Calculated properties

According to r2SCAN with half a core hole, an O atom (of a hydroxyl; neighbours Zn at 2.11 Å (which has 4 O), In at 2.24 Å (5 O), Zn at 2.25 Å (4 O); H at 0.975 Å; 0.98 Å from the defect) at interstitial H (charge +1; as a hydroxyl; nearest metals Zn at 2.4 Å, Zn at 2.4 Å, Ga at 2.7 Å, In at 2.9 Å and Zn at 3.4 Å) in low-density amorphous InGaZnO4 (4.75 g/cm³) (remark: such values missed their lab check; a learned potential made the glass) has a change in oxygen K-edge X-ray absorption onset energy from that of the same atom without the defect of 2.06 eV and an O K-edge absorption centroid shift relative to the same atom without the defect of 1.00 eV. At the HSE06 on r2SCAN geometries level, an In atom (bonded to 5 O at 2.04 to 2.24 Å) in amorphous form of In2O3 (pristine, quenched model 1) (remark: such values missed their lab check, which had only other elements; a learned potential made the glass) shows a ¹¹⁵In NQCC (C_Q) of 318 MHz. At the HSE06 (partly with r2SCAN force constants) + T-matrix and Boltzmann transport level, Cr on Ge's site in diamond-cubic Ge (Fd-3m) (charge -1, 3 unpaired electrons, no free-carrier scattering, 1e20 defects/cm³) (remark: the same calculation in r2SCAN missed its lab check on dopants that give free carriers; leaves out scattering by the defect's spin or reorientation; from a small supercell, whose images affect the defect strongly) shows a lattice thermal conductivity at 300 K with defect scattering from the mass difference only of 64.7 W/m·K and a κL (300 K, defect IFC perturbation only) of 20.3 W/m·K. According to PBEsol ΔSCF on r2SCAN+rVV10 geometries, an I atom (bonded to 2 Ni and 2 Al of the surface) of reacted TiI4 (split into I3Ti (on Ni) and I (on Al and Ni)) on bare, unpassivated (110) NiAl (adsorbate coverage of 1.08 per nm²) (remark: not checked against measurements; other products may be lower) has a core-level I 3d5/2 binding-energy shift (relative to I bonded to Ti in gaseous titanium tetraiodide, after adding the adsorbate-free surface's work function) of -1.40 eV. According to DFT-PBEsol, anatase-phase TiO2 in which silicon replaces 1 of the titanium atoms in 8 formula units ((001) film, +2% epitaxial strain, P-42m structure) (remark: not checked against measurements) has a min. optical phonon freq. at Γ (24 atoms/cell, no NAC) of 40 cm^-1 and a maximum zone-center optical frequency ω_max for the 24-atom cell excluding LO-TO splitting of 790 cm^-1. At the HSE06 + Boltzmann transport with a constant mean free path level, Sr2Pd3P3 (Immm, #71) (crystal structure from r²SCAN, cell edges a, b, c in order of increasing length) (remark: the same calculation in r2SCAN missed its lab check; a component's sign depends on the scattering that is assumed; so anisotropic that a polycrystal's value can lie far from the mean) shows an ordinary RH at 295 K (H ∥ a, low-field limit, negative if electron-like) of 4.22 ×10⁻¹⁰ m³/C, an ordinary Hall coefficient R0 at 295 K in a weak field parallel to b (negative for electron-like carriers) of 9.98 ×10⁻¹⁰ m³/C, a low-field ordinary RH (295 K, H ∥ c) of 1.28 ×10⁻¹⁰ m³/C and a direction-averaged initial slope dρ_H/dB of the ordinary Hall resistivity at 295 K (negative if electron-like) of 5.16 ×10⁻¹⁰ m³/C. According to DFT-PBEsol, the Σ43 (335)[1-10] symmetric tilt grain boundary in diamond-cubic Si (remark: from thin grains and few k-points, so it can be tenths of an eV off; may depend on the cell's size) has a topmost occupied level with respect to the bulk VBM of -0.13 eV and a lowest empty level referenced to the bulk CBM of 0.11 eV. At the ωB97M-V//r2SCAN+rVV10 level, the reaction N-H* + HfCp2Cl2 → N-Hf(C5H5)Cl2* + CpH (HfCp2Cl2 = dichlorobis(cyclopentadienyl)hafnium) on amorphous Si3N4 with 4.3 NH2 and 4.3 NH per nm² (1.16 nm² cell) (remark: not checked against measurements; its edge-sharing tetrahedra may be unusually reactive; one patch of a glass that a learned potential made; the slab has a lower form) shows a reaction energy to the adsorbed products, relative to the separated reactants of 0.09 eV, a ΔE, separated reactants → separated products of 0.64 eV, an E(separated products) − E(separated reactants), with the surface annealed of 0.07 eV and a reaction energy for desorption of the gaseous product of 0.54 eV. At the RPBE on rescaled rev-vdW-DF2 geometries level, Br in place of one Rh atom in the top plane of the Rh(111) surface (Br relaxes off the site) (remark: the same calculation in rev-vdW-DF2 missed its lab check on pure metals; metastable, as the impurity lies lower away from the site) shows a formation energy of substitutional Br on the Rh site relative to HBr(g) − 1/2 H2(g) and Rh(s) of 0.07 eV and a segregation energy ΔE_seg referenced to a like site 4.3 Å beneath the surface (negative values favour this site) of -3.61 eV. At the HSE06 on r2SCAN geometries level, a single Ga atom inserted into an amorphous SiCN:H network with 39 at.% H (charge q = +2, EF − E_VBM = Eg/2, mean of the per-cell minimum-energy sites) (remark: not checked against measurements; the glass is a bond-switching model; charge or spin leaves the guest in some cells; an electronic state is unsure) shows a dissolution energy with respect to a free Ga atom of 1.13 eV. At the DFT-HSE06 level, vacant N site near the boundary between SiO2 and GaN(1-100) (depth in GaN = 0.6 Å relative to interface 2, first-shell neighbours 3×Ga, 1×Si) (remark: one site in one model; a metastable level; the defect moves or rebonds away from this site; this method missed its lab check) shows a defect transition level (+1/0) above EV of GaN of 3.18 eV, an EC − Et (+1/0, GaN) of 0.03 eV, a thermodynamic transition level ε(+1/0) relative to the valence band maximum of amorphous SiO2 of 4.46 eV, a trap depth below the conduction band of amorphous SiO2, +1/0 transition of 3.02 eV, a defect transition level (0/-1) above EV of GaN of 3.02 eV and an EC − Et (0/-1, GaN) of 0.19 eV. According to DFT-r2SCAN, an As dangling bond (backed by one Al, one Ga and one In) near the interface of Al2O3 on As-terminated In0.5Ga0.5As(001) (1.0 Å into the In0.5Ga0.5As from interface 2, the lower As-terminated (001) face of In0.5Ga0.5As against Al2O3, total charge +1, reaction: As-H + H in a bond of the channel → bare As + H2) (remark: one path at one site in one model; the bonds that change differ from those named; not checked against measurements) has a ΔE_rxn of 1.26 eV. According to HSE06 ΔSCF, an Al atom (bonded to 4 O at 1.74 to 1.80 Å; 1.9 Å into the amorphous Al2O3 from the interface) in a stack of a-Al2O3/a-InGaZnO4 stack (remark: atoms' shifts narrowly missed their lab check; one small model of the interface; the frozen core made Al's shifts 12% off in test molecules) has a ΔEB(Al 2p) referenced to the average line position inside the a-Al2O3 layer of 0.05 eV. According to PBE0-D3(BJ), the gas-phase reaction TaF4(NH2) → TaF4 + NH2 (remark: not checked against measurements) has a bond dissociation enthalpy, ΔH_298 of 399.1 kJ/mol and an entropy of reaction at 298 K and 1 bar of 167 J/(mol K). According to RPBE//rev-vdW-DF2, a layer of adsorbed CH3C on Si-terminated ZrSi2(021) (lattice parameters c < a < b) (surface cell area 0.92 nm²) (remark: not checked against measurements) has an average formation energy per adsorbate at a coverage of 1.1 nm⁻², relative to gas-phase CH4 and H2 of 2.09 eV, an average formation energy per adsorbate at a coverage of 2.2 nm⁻², relative to gas-phase CH4 and H2 of 2.12 eV, an average formation energy per adsorbate at a coverage of 3.3 nm⁻², relative to gas-phase CH4 and H2 of 2.16 eV, an average formation energy per adsorbate at a coverage of 4.4 nm⁻², relative to gas-phase CH4 and H2 of 2.32 eV, an average formation energy per adsorbate at a coverage of 5.5 nm⁻², relative to gas-phase CH4 and H2 of 2.46 eV and an average formation energy per adsorbate at a coverage of 6.6 nm⁻², relative to gas-phase CH4 and H2 of 2.58 eV. According to PBE0-D3(BJ) on r2SCAN+rVV10 geometries, the reaction Si-O + HF → Si-F + H-O of one molecule with one Si-O bond in amorphous Si4O5N2 (at one 1.65 Å bond picked for a low product, with the attacked Si bonded to 2 O and 2 N, and the leaving O to 2 Si at an angle of 91° to the bond) (remark: barely checked against measurements; a learned potential made the glass; probably about 0.2 eV too low, to judge by coupled cluster on molecules; the attacked bond doesn't fully break) has a barrier height ΔE‡ relative to the infinitely separated molecule and glass of 0.44 eV and an energy barrier relative to the most stable pre-reaction complex at the bond of 0.46 eV.